Calculated properties

PBEsol on HSE06 geometries gives a Ca-for-Si substitution (Ca_Si) in 4H-silicon carbide (#186) (4H polytype, charge +1, spin 3/2, on the quasi-cubic site of Si, about Cs symmetry, nucleus: C with 4 Si at 1.86 to 1.90 Å, 5.54 Å from the atom with the most spin, mean of 2 alike) (remark: a state with opposed spins is lower; the ground state is unsure) a carbon-13 contact hyperfine coupling of 2.70 MHz, a dipolar part of the ¹³C hyperfine interaction, (A∥ − A_iso)/2 of 2.46 MHz and a spin density integrated over the atom's Voronoi cell of 0.069 electrons.
PBEsol on HSE06 geometries predicts that Be on C's site next to Sn on C's site in C (Fd-3m) (charge +1, spin 1/2, about Cs symmetry, nucleus: C with 3 C at 1.52 to 1.56 Å, 1 Be at 1.70 Å and 1 Sn at 2.25 Å, 3.11 Å from the atom with the most spin, mean of 2 alike) has a carbon-13 contact hyperfine coupling of 15.8 MHz, a dipolar part of the ¹³C hyperfine interaction, (A∥ − A_iso)/2 of 8.47 MHz and a spin density integrated over the atom's Voronoi cell of 0.066 electrons.